A neutral vacant Sb site in Ge2BiSbSe5 (space group Cm, monoclinic) (36-atom cell, from the pure elements) was studied in DFT-LDA (remark: doubtful: it includes the strain energy of another functional's geometry), where its defect formation energy equals 1.85 eV. The neutral H interstitial in ordered W0.0625Mo0.9375 (space group Cmmm, orthorhombic) (32-atom cell, W-rich) was studied in optPBE-vdW (remark: doubtful: it includes the strain energy of another functional's geometry), where its defect formation energy equals 0.81 eV. Within GGA-PBEsol, neutral antisite Ge on the Te sublattice (next to 1 Ag, 2 Ge and 3 La) in LaAgGeTe3 (space group P21/m, monoclinic) (24-atom cell, from the pure elements) is found to have a defect formation energy of 2.25 eV. A neutral vacant Sb site (8-fold site) in MgLaSb2 (space group P4/nmm, tetragonal) (64-atom cell, from the pure elements) was studied in GGA-PBEsol, where its defect formation energy equals 1.52 eV. Within HSE06 hybrid DFT, a neutral Mo-on-W antisite in WMo2Ru5 (space group Fmm2) (32-atom cell, from the pure elements) (remark: doubtful: it includes the strain energy of another functional's geometry) is found to have a defect formation energy of 0.13 eV. A neutral vacant Ni site (site 3 of 5) in MnFeNi14 (space group P4/mmm, tetragonal) (32-atom cell, from the pure elements) was studied in r²SCAN+rVV10, where its defect formation energy equals 1.87 eV. Within r2SCAN meta-GGA, the neutral H interstitial in Zr4N3 (space group C2/m, monoclinic) (42-atom cell, Zr-rich) is found to have a defect formation energy of -0.56 eV. The neutral O interstitial in Ge3As2P (space group C2/m, monoclinic) (36-atom cell, from the pure elements) was studied in r2SCAN meta-GGA (remark: doubtful: it includes the strain energy of another functional's geometry), where its defect formation energy equals -1.90 eV. Within r2SCAN meta-GGA, a neutral Cd interstitial in Pb2CdSe3 (space group P-3m1, trigonal) (24-atom cell, from the pure elements) is found to have a defect formation energy of 2.21 eV. Within HSE06 hybrid DFT, a neutral Li interstitial in RbHg2F5 (space group Immm) (32-atom cell, from the pure elements) (remark: doubtful: it includes the strain energy of another functional's geometry) is found to have a defect formation energy of -2.81 eV. Within PET-MAD-S 1.6 (machine-learned potential), a neutral Zn interstitial in Cd5ZnS2Se4 (space group Cm) (36-atom cell, from the pure elements) is found to have a defect formation energy of 1.79 eV. Neutral antisite Pd on the Sn sublattice in Pd8InSn2 (space group Immm, orthorhombic) (33-atom cell, from the pure elements) was studied in rev-vdW-DF2 (remark: doubtful: it includes the strain energy of another functional's geometry), where its defect formation energy equals 1.73 eV. Within r2SCAN meta-GGA, a neutral vacant Ni site (site 2 of 5) in TaNi14Ga (space group P4/mmm, tetragonal) (32-atom cell, from the pure elements) is found to have a defect formation energy of 1.14 eV. Neutral antisite Au on the Pd sublattice in Mn2PdAu3 (space group Cmmm, orthorhombic) (36-atom cell, from the pure elements) was studied in GGA-PBEsol, where its defect formation energy equals 0.52 eV. A neutral vacant Te site (site 2 of 3) in a sheet of ordered MoSe0.5Te1.5 (36-atom cell, from the pure elements) was studied in HSE06 hybrid DFT (remark: doubtful: it includes the strain energy of another functional's geometry), where its defect formation energy equals 1.55 eV. Within GGA-PBEsol, the neutral C interstitial in Ca2Cu4ZnGe3 (space group P-4m2, tetragonal) (30-atom cell, from the pure elements) is found to have a defect formation energy of 3.04 eV. Within GGA-PBEsol, neutral antisite Zn on the Al sublattice in Ag4Zn2Al (space group Cmmm, orthorhombic) (28-atom cell, from the pure elements) is found to have a defect formation energy of 0.23 eV. Within r²SCAN+rVV10, a neutral vacant Pb site in CsPbIrH6 (space group P3m1, trigonal) (72-atom cell, from the pure elements) is found to have a defect formation energy of 2.18 eV. A neutral vacant Au site (site 1 of 5) in Au12Ag3Zn (space group P4/mmm, tetragonal) (32-atom cell, from the pure elements) was studied in SevenNet-l3i5 (machine-learned potential), where its defect formation energy equals 0.56 eV. A neutral vacant La site in LaSnSe (space group P4/nmm, tetragonal) (24-atom cell, from the pure elements) was studied in rev-vdW-DF2 (remark: doubtful: it includes the strain energy of another functional's geometry), where its defect formation energy equals 5.03 eV. Within r2SCAN meta-GGA, a neutral Si vacancy (site 2 of 2) in SnSi3C2Ge2 (space group C2) (32-atom cell, from the pure elements) is found to have a defect formation energy of 3.10 eV. A neutral Pt-on-Ni antisite (site 2 of 3) in CoPt6Ni5 (space group P4/mmm) (48-atom cell, from the pure elements) was studied in SevenNet-l3i5 (machine-learned potential), where its defect formation energy equals 0.48 eV. Within GGA-PBEsol, a neutral Ga vacancy (site 3 of 4) in Ga4Al2N5P (space group Cm) (36-atom cell, from the pure elements) is found to have a defect formation energy of 4.37 eV. A neutral Cu-on-Mn antisite in LiCu3MnS4 (space group P-43m) (36-atom cell, from the pure elements) was studied in OFR2 (remark: doubtful: it includes the strain energy of another functional's geometry), where its defect formation energy equals 1.68 eV. A neutral F interstitial in CaAgF4 (space group C2/c, monoclinic) (24-atom cell, from the pure elements) was studied in GGA-PBEsol, where its defect formation energy equals -1.19 eV. Within AM05, a neutral Al vacancy (9-fold site) in Sc3NiAl5 (space group P31m) (27-atom cell, from the pure elements) (remark: doubtful: it includes the strain energy of another functional's geometry) is found to have a defect formation energy of 1.75 eV. Within GGA-PBEsol, a neutral vacant N site (5-fold site) in Hf3Zr3TaN8 (space group R-3m, rhombohedral) (30-atom cell, from the pure elements) is found to have a defect formation energy of 3.29 eV. A neutral vacant Sn site in ordered CdSn0.5Ge0.5As2 (space group I-42m, tetragonal) (32-atom cell, from the pure elements) was studied in GGA-PBEsol, where its defect formation energy equals 2.63 eV. A neutral Zn interstitial in ZnInGaSe3Te (space group P1) (35-atom cell, from the pure elements) was studied in GGA-PBEsol, where its defect formation energy equals 1.55 eV. A neutral vacant Ca site in CaPd2O4 (space group I41/a, tetragonal) (28-atom cell, from the pure elements) was studied in AM05, where its defect formation energy equals 9.06 eV. A neutral Cu-on-Al antisite in Nb2Cu3Al (space group P63/mmc) (36-atom cell, from the pure elements) was studied in r²SCAN+D3(BJ)-ATM (remark: doubtful: it includes the strain energy of another functional's geometry), where its defect formation energy equals 1.41 eV. Within r2SCAN meta-GGA, neutral antisite Se on the Ge sublattice (next to 1 S, 4 Se and 1 Te) in Ge6SSe2Te3 (space group P1, triclinic) (24-atom cell, from the pure elements) is found to have a defect formation energy of 1.30 eV.